At the HSE level, Be3ZnS3Te (space group R3m) (remark: without LO-TO splitting) shows a top zone-centre optical mode of 615 cm-1. According to GGA-PBEsol, BaHf₂As₂ (space group No. 139) has a density of electronic states g(E) within roughly 0.2 eV on either side of the Fermi level of 0.767 states/eV per atom, a Hill shear modulus of 32.25 GPa, a VRH Young's modulus of 81.61 GPa, an elastic tensor component C11 of 99.32 GPa, an elastic tensor component C12 of 61.45 GPa and an elastic tensor component C13 of 30.80 GPa.